Simulation summary

Q: What does r2SCAN on HSE06 geometries give for technetium at an interstitial site (Tc<sub>i</sub>) in silicon-I (charge 0, spin 1/2, about D2d symmetry, nucleus: Si with 4 Si at 2.35 to 2.36 Å, 8.17 Å from the atom with the most spin, mean of 8 alike) (remark: sensitive to the k-mesh)?
A: The atomic spin population (Voronoi partitioning) is 0.004 electrons.

Task: estimate the PBEsol on HSE06 geometries result for hydrogen at an interstitial site next to oxygen-site carbon (H<sub>i</sub>–C<sub>O</sub>) in monoclinic hafnium oxide (charge 0, spin 1/2, on the O site with 3 Hf at a mean 2.08 Å, about C1 symmetry, nucleus: Hf with 6 O at 2.08 to 2.21 Å, 1 C at 2.18 Å and 1 H at 2.24 Å, 2.18 Å from the atom with the most spin) (remark: this charge is never the stable one).
Answer: atomic spin population (Voronoi partitioning) 0.016 electrons

Q: What does HSE06 give for Cu on Si's site in α-quartz SiO2 in P3221 (charge 0, spin 3/2, about C2 symmetry, nucleus: Si with 4 O at 1.61 to 1.63 Å, 3.11 Å from the atom with the most spin, mean of 2 alike, the lower in isotropic coupling's size of 2 such)?
A: The atomic spin population (Voronoi partitioning) is 0.007 electrons, the p-projected spin magnetization within the atom's PAW sphere is 0.002 electrons and the d contribution to the site's PAW-sphere spin magnetisation is 0.005 electrons.

Task: estimate the HSE06 result for titanium at an interstitial site (Ti<sub>i</sub>) in beta-silicon nitride (charge +1, spin 3/2, about S6 symmetry, nucleus: Si with 4 N at 1.72 to 1.76 Å, 3.47 Å from the atom with the most spin, mean of 6 alike).
Answer: atomic spin population (Voronoi partitioning) 0.008 electrons, N<sub>s</sub>↑ − N<sub>s</sub>↓ in the atom's PAW sphere 0.002 electrons, p-projected spin magnetization within the atom's PAW sphere 0.002 electrons and d contribution to the site's PAW-sphere spin magnetisation 0.001 electrons

Q: What does r2SCAN on HSE06 geometries give for a carbon vacancy next to carbon-site fluorine (V<sub>C</sub>–F<sub>C</sub>) in 4H-silicon carbide in P6<sub>3</sub>mc (4H polytype, charge +2, spin 1/2, on the quasi-cubic site of C and the quasi-cubic site of C, about C1 symmetry, nucleus: C with 4 Si at 1.87 to 2.04 Å, 3.4 Å from the atom with the most spin, mean of 2 alike)?
A: The atomic spin population (Voronoi partitioning) is 0.046 electrons.